DFT results

rs-AlN with 25 cation% Ca and 25 cation% Sn, stress-free, Al24Ca12Sn12N48 SQS supercell, one configuration | r2SCAN+rVV10 (remark: the same calculation in HSE06 missed its lab check) | theoretical bandgap energy (counting any defect levels) 2.44 eV
SiO2(101) (α-cristobalite, OSiMe3: 2.4 nm⁻², OH: 2.4 nm⁻²), O atom (in O2S; bonded to S) of reacted SO2 (turned into CH3O2S (with CH3 from the slab, on Si)), surface coverage 0.61 nm⁻² | HSE06 ΔSCF on r2SCAN+rVV10 geometries (remark: its lab check passed, but had no case like this; one of several forms of this termination; other products may be lower) | O 1s binding energy (referenced to the vacuum level of the adsorbate-free surface, calibrated to one measured line) 535.99 eV | oxygen 1s core-electron binding energy shift (ΔCEBE) from the same level in the substrate -1.23 eV
bare monoclinic HfO2(-111), surface O atom (bonded to 2 Hf, and to Si of the adsorbate; 0.1 Å above the adsorbate-free surface's top heavy atom) beside reacted SiMe2Cl2 (split into C2H6ClSi (on Hf and O) and Cl (on Hf)), coverage 0.76 per nm² | r2SCAN+rVV10 (remark: other products may be lower) | minimum O–Hf bond length 2.14 Å | longest O–Hf bond length 2.23 Å | surface–adsorbate O–Si bond length 1.63 Å
a-In–Ga–Zn–O with cation ratio In:Ga:Zn = 1:1:4, O atom (of a hydroxyl; neighbours Zn at 1.99 Å (which has 4 O), Ga at 2.01 Å (4 O), Zn at 2.25 Å (4 O); H at 0.992 Å; 0.99 Å from the defect) at interstitial H (charge +1; as a hydroxyl; nearest metals Zn at 2.4 Å, Ga at 2.4 Å, Zn at 2.6 Å, In at 2.7 Å and Ga at 3.3 Å), broadening = 1 eV, energy calibrated to expt. ZnO peak | r2SCAN with half a core hole (remark: such values missed their lab check; a learned potential made the glass; includes a lasting rearrangement of the glass) | O K-edge onset energy (σ = 0.25 Mb) 533.99 eV | O K-edge XAS centroid (528–548 eV) 540.21 eV | photon energy at the only peak of the oxygen K-edge X-ray absorption spectrum 539.2 eV
otherwise H-covered Si(110), those unreacted Si-H bonds that were held in place (9 per cell) around the step GeH3* → GeH* + H2(g) (at two bonded surface atoms (Si-GeH3 and Si-H)), 1.3 nm² cell | finite-field PBEsol (remark: not checked against measurements; the product may have lower forms; each bond is taken as a local mode) | total IR intensity of their stretching modes after the reaction step (electric field normal to the surface) 51 km/mol
nitrogen on the oxygen site with added hydrogen near the interface of a-HfO2 on a-In2O3, 0.6 Å from interface 1 on the amorphous In2O3 side | TASK (remark: one site in one model; the glass itself may hold the carrier; the passivant doesn't stay bonded at the defect; includes a wider rearrangement of the stack; an unsure charge correction; its depth differs with its charge; the same calculation in HSE06 missed its lab check) | trap energy E_T − E_V for the +6/0 transition, with respect to the a-In2O3 valence band 1.22 eV
rutile (TiO2), Mo-for-Ti substitution, spin-polarized, total moment 0 μB at charge state +2 and 1 μB at charge state +1 | HSE06 + one-dimensional multiphonon theory (remark: depends on the cell's size; from an extrapolated curve; other routes probably dominate; such values missed their lab check badly, and real capture can be far faster) | direct MPE electron capture cross section at room temperature (initial charge +2) 1.1e-15 cm² | direct MPE electron capture cross section at 150 K (initial charge +2) 1.9e-15 cm² | direct MPE electron capture cross section at 450 K (initial charge +2) 8.2e-16 cm² | nonradiative electron capture coefficient at room temperature, direct multiphonon emission, for a center initially in charge state +2 1.4e-08 cm³/s | thermal activation energy of σ_n near 300 K, electron capture at q = +2 -0.02 eV
cubic ordered Mg0.75Cd0.25Te (space group P-43m, cubic), Mo interstitial, atomically ordered alloy | DD-RSH-CAM (remark: a lower state may be missing; a further charge may be stable; this method missed its lab check) | upper limit of the stable charge-state range 3 e
amorphous Ga-Zn-O with Ga:Zn = 2:1, Ga atom (bonded to 5 O; to 4 O without the defect; 3.58 Å from the defect) at an O vacancy (charge +2; the missing O was bonded to 2 Ga and 1 Zn; nearest metals Ga at 1.9 Å, Ga at 2.2 Å, Zn at 2.5 Å, Ga at 3.4 Å and Ga at 3.5 Å) | r2SCAN (remark: such values missed their lab check; a learned potential made the glass) | ⁷¹Ga C_Q -16.1 MHz | η_Q 0.75
(110) face of bare copper, ordered monolayer of the phosphonic acid C12H27O3P (R-PO(OH)2 → RPO3H* + ½ H2, R = dodecyl), areal density 3.72 nm⁻², 1-molecule supercell | rev-vdW-DF2 | number of gauche defects in the tails 0 per cell | avg. no. of bonds to substrate 3 per molecule | average adsorbate–substrate bond length d(O–Cu) 2.06 Å
a-Ga2O3, O atom (neighbours Ga at 1.86 Å (which has 4 O), Ga at 1.92 Å (5 O), Ga at 1.98 Å (6 O)), defect-free, melt-quenched sample 8, broadened by 1 eV, energy scale aligned to the experimental peak of ZnO | LAK with a full core hole on r2SCAN geometries (remark: not checked against measurements; a learned potential made the glass) | cross section at the 1st of 2 maxima in the O K-edge NEXAFS spectrum 1.24 Mb | maximum cross-section σ_max of O K-edge absorption peak 2 of 2 0.87 Mb
isolated Zn(ads) at step B (triangular microfacet) of Ir(111) | r2SCAN+rVV10 (remark: this method missed its lab check on barriers; the program warned about an electronic state) | terrace hopping barrier, upper terrace 0.162 eV | diffusion barrier for hopping along the lower step edge 0.300 eV | E_ES (hopping), descent saddle relative to terrace saddle 0.038 eV
ZrN (space group Fm-3m), free-standing 1.13 nm thick (110) film, 7 atomic layers, 300 K, current along [1-10] | r2SCAN (remark: not checked against measurements; magnetic here, unlike the bulk, perhaps spuriously) | G_ball/W (ΔE_F = -0.2 eV) 10.5 G₀/nm | G_ball/W (ΔE_F = -0.1 eV) 10.4 G₀/nm | G_ball/W (ΔE_F = +0.1 eV) 10.8 G₀/nm | G_ball/W (ΔE_F = +0.2 eV) 11.3 G₀/nm
short-circuited metal-insulator-metal stack (metal: Mo(110), insulator: wurtzite Al0.67Sc0.33N(0001)), 8 cation planes thick, ordered alloy with zigzag chains of the rarer cation, at -2% biaxial strain, bcc Mo strained to fit the film, abrupt single-domain model | LDA on r2SCAN+rVV10 geometries (remark: not checked against measurements; the electrode is strained by up to 6.3%) | electric field across the film thickness (negative when opposing the polarisation) 3.2 MV/cm
vapor-phase abstraction reaction of SiH2I2 with bromine atoms producing SiHI2 and HBr | transition-state theory with Eckart tunneling on ωB97M-V//ωB97X-D3(BJ) (remark: overstated, as the saddle lies below the reactants) | common logarithm of the high-pressure limiting rate coefficient in cm³ molecule⁻¹ s⁻¹ at 100 °C -11.8 | common logarithm of the high-pressure limiting rate coefficient in cm³ molecule⁻¹ s⁻¹ at 200 °C -11.7 | common logarithm of the high-pressure limiting rate coefficient in cm³ molecule⁻¹ s⁻¹ at 300 °C -11.6 | common logarithm of the high-pressure limiting rate coefficient in cm³ molecule⁻¹ s⁻¹ at 400 °C -11.5
Pb-doped 4H-SiC (P6₃mc, 3.0×10²¹ cm⁻³, 6.25% of C sites substituted), periodic neutral impurity centers of 3m symmetry, hexagonal site with a first shell of 4 Si, pristine r2SCAN lattice vectors, non-SOC calculation | HSE06 on r2SCAN geometries (remark: not checked against measurements; the structure may be peculiar to so small a cell; another form is close in energy, and other methods may prefer it; the doped cell is a semimetal) | theoretical mean energy of the fourth-lowest impurity band in the gap (above the valence band edge) 3.24 eV | theoretical bottom of the fourth-lowest impurity band in the gap (above the valence band edge) 2.67 eV | theoretical top of the fourth-lowest impurity band in the gap (above the valence band edge) 3.77 eV | filling of the fourth-lowest impurity band in the gap 11 % | share on Pb of the fourth-lowest impurity band in the gap 33 % | share on Pb's neighbors of the fourth-lowest impurity band in the gap 24 %